compound, symmetry, case, functional, remark, result
cubic Laves phase lanthanum dialuminide, Fd3̄m, "Nᵢ⁰ center, 24-atom cell", DFT (r2SCAN), -, DOS within ~0.4 eV of E_F 0.517 states/eV per atom
hexagonal SnPb₃Zr₅, P6₃/mcm, "In_Sn center, 1 in 4", OFR2, doubtful: it includes the strain energy of another functional's geometry, substitution energy E_sub 0.43 eV
tetragonal AuY₂Mg(110) slab, P4/mmm, 5.2 Å film, hybrid DFT (HSE06), -, work function Φ 3.40 eV
tetragonal Ni₂Ti₂ZrHf₃, I4mm, -, DFT (PBEsol), -, formation energy from the elements -0.20 eV/atom
tetragonal Pt₉ZrMg₂, P4/mmm, "V_Mg⁰ center, 24-atom cell", DFT (r2SCAN), -, DOS within ~0.4 eV of E_F 0.751 states/eV per atom
monoclinic Cu₂RbCs₃P₂, Pm, "V_Rb⁰ center, 32-atom cell, from the pure elements", DFT (LDA), doubtful: it includes the strain energy of another functional's geometry, formation energy 0.98 eV
rhombohedral nickel selenide, R3̄m, "2D sheet, 3 layers", DFT (r2SCAN), -, work function Φ 4.85 eV
Pt2Ni, I4/mmm, "(100) surface, 8.1 Å film", DFT (PBEsol), -, work function Φ 5.32 eV
černýite (copper cadmium tin sulfide), -, "Pt_Cd center, 1 in 4", HISS, doubtful, total magnetization of the cell 2 μB
monoclinic Zn₂CdRb₂O₄, C2/m, -, DFT (r2SCAN), -, computed largest gap near E_F 1.676 eV; computed energy of the lowest unoccupied state relative to the highest occupied state 1.676 eV
tetragonal AlRh₂Ta(100) slab, I4/mmm, 10.1 Å film, DFT (PBEsol), -, computed bandgap energy 0.00 eV
BaIrRhCu, R3m, -, BEEF-vdW, -, DOS within ~0.2 eV of E_F 0.846 states/eV per atom; average v_F 2.716 10⁵ m/s; DOS spin polarization near E_F -37.58 %; maximum spin magnetic moment on a single atom 0.389 μB
orthorhombic silver metagermanate, Cmc2₁, -, DFT (r2SCAN), -, formation energy from the elements -0.97 eV/atom
Cr₂TeO₆, -, "(001)-oriented slab, about 9 Å thick, with S for the outermost O", HSE12s, -, magnetization M 0.44 μB per atom
tetragonal NbScSi, I4/mmm, "V_Si⁰ center, 30-atom cell, from the pure elements", PET-OMAD-S (machine-learned potential), -, formation energy 3.38 eV
monoclinic Sn₆Ge₉Si, Cm, "V_Ge⁰ center (site 9 of 9), 32-atom cell", DFT (LDA), -, DOS within ~0.4 eV of E_F 0.221 states/eV per atom